Calculated properties

With rev-vdW-DF2, we obtain for formation of cyclo[CCH₂CHCHCCHCHCH]* and H* from cyclo[CCH₂CHCHCCH₂CHCH]* on the Rh(100) facet a breaking C-H bond distance at the TS of 1.57 Å, a transition-state imaginary-mode wavenumber with immobile slab atoms, sign dropped of 748 cm-1, a q_Bader(ads) at the TS of -0.46 e and a change in forward activation energy on including zero-point energy of -0.16 eV.
Calculations on the dissociation of adsorbed CH₃OH into adsorbed CH₂OH and H on Ir(111) at an EtCp precoverage of 1.9 nm⁻² (slab area 1.61 × 10⁻¹⁴ cm² per cell) with rev-vdW-DF2 yield a breaking C-H bond distance at the TS of 1.51 Å, a transition-state imaginary-mode wavenumber with immobile slab atoms, sign dropped of 781 cm-1, a q_Bader(ads) at the TS of 0.03 e and a change in forward activation energy on including zero-point energy of -0.13 eV.